{"formula": "orthorhombic Mg2Zn3Ga3", "sg": "Pmmm", "xc": "r²SCAN", "bulk resistivity times mean free path along the axis where the product is largest [×10⁻¹⁶ Ω m²]": 8.05}
{"formula": "hexagonal molybdenum monoarsenide", "sg": "P-6m2", "xc": "r²SCAN", "bulk resistivity times mean free path along the axis where the product is largest [×10⁻¹⁶ Ω m²]": 14.1}